In experiments on undoped La2O3 (P-3m1), the band gap is 5.5 eV. Within PBEsol, a Si dopant on an O site (6-fold site) in hexagonal lanthanum sesquioxide (#164) (site fraction 1/18) is found to have a calculated widest DOS gap near the Fermi level E_F of 1.021 eV and a calculated E_LUMO − E_HOMO of 0.000 eV. Within r2SCAN, Nb substituting for V (site 1 of 4) in TiV8Mo3 (P3m1) (1 in 24) is found to have an energy of substitution of 0.6 eV. Sr4Ca4Si3Ge (I4mm) was studied in optPBE-vdW, where its formation energy equals -0.5 eV atom⁻¹. Within r2SCAN, a (100) slab of Al2PAs (#31) (5.9 Å thick) is found to have a CBM depth below vacuum of 4.4 eV. Within MS1, a Sn dopant on a Mg site (site 3 of 3) in Mg3NbIr4 (#123) (site fraction 1/12) (remark: doubtful: it includes the strain energy of another functional's geometry) is found to have an energy of substitution of -0.2 eV. Within HSE06, a (11-20) slab of MgLa2SnO6 (#148) (5.7 Å thick) is found to have an E_surf of 1.0 J/m^2. Within PBEsol, HfTi3C2Si2 (#6) is found to have a density of electronic states g(E) within roughly 0.4 eV on either side of the Fermi level of 0.436 states/eV per atom. A neutral C self-interstitial in Si8C7Ge (#216) (pure-element reservoirs, 64-atom supercell) was studied in PBEsol, where its E_form equals 4.3 eV. Within PBEsol, a neutral La vacancy in CaLaAgSe3 (#63) (pure-element reservoirs, 36-atom supercell) (remark: doubtful: the cell's symmetry or starting geometry may have kept it from a lower structure) is found to have an E_form of 7.4 eV. Within r²SCAN+rVV10, a Ru dopant on an Ir site (13-fold site) in Ti2Ir6B (#123) (site fraction 1/24) is found to have a density of electronic states g(E) within roughly 0.4 eV on either side of the Fermi level of 0.343 states/eV per atom. Within r2SCAN, Sr2TiRuO6 (#225) is found to have a cell length a of 7.831 Å, a calculated density of 5.811 g/cm³, an average nearest-neighbor distance ⟨d_NN⟩ of 2.113 Å and a mean Sr–neighbor distance (12 nearest neighbors) of 2.769 Å. The (001) surface of Ti4VN4 (I4/m) (8.4 Å film) was studied in LDA (remark: doubtful: it includes the strain energy of another functional's geometry), where its E_surf equals 1.9 J/m^2.